{"compound": "Sr4Hf3O10 in the Ruddlesden-Popper structure", "system": "(001)-oriented film under +2% biaxial strain, space group P21/c", "method": "r2SCAN+rVV10", "remark": "not checked against measurements; the Ruddlesden-Popper cell can't hold tilts that may lower it", "effective coordination number of Hf": 6, "largest displacement of Hf from its ideal site [Å]": 0.11, "largest displacement of O from its ideal site [Å]": 0.43}
{"compound": "non-polar orthorhombic (Pbcn) Hf0.5Zr0.5O2 with S on 6.25% of the anion sites", "system": "σ = 0, single SQS configuration, Hf16Zr16O60S4", "method": "r2SCAN+rVV10", "effective coordination number of Hf": 5.6, "mean bond length of Hf [Å]": 2.092, "effective coordination number of Zr": 5.5, "mean bond length of Zr [Å]": 2.109, "effective coordination number of O": 2.9, "mean bond length of O [Å]": 2.096}